{"formula": "bilayer of α-In2Se3-type Al2Te3 (fourfold side up) on α-In2Se3-type Al2Te3 (fourfold side down) midway between AbBcA BaCcB and AbBcA CbAaC stacking", "case": "atomic planes listed from the bottom, A/B/C for anions and a/b/c for cations", "xc": "r²SCAN+rVV10", "remark": "not checked against measurements", "energy relative to AbBcA BaCcB stacking [meV per unit cell]": 18.52, "interlayer spacing between the facing atomic planes [Å]": 3.670}
{"formula": "bilayer of α-In2Se3-type In2S3 (fourfold side up) on α-In2Se3-type In2S3 (fourfold side down) in AbBcA AcBbA stacking", "case": "biaxial strain of +4%, stacking sequence read from the bottom up, capital letters denote anions", "xc": "r²SCAN+rVV10", "remark": "not checked against measurements", "energy relative to AbBcA BaCcB stacking [meV per unit cell]": 121.14, "interlayer spacing between the facing atomic planes [Å]": 3.833}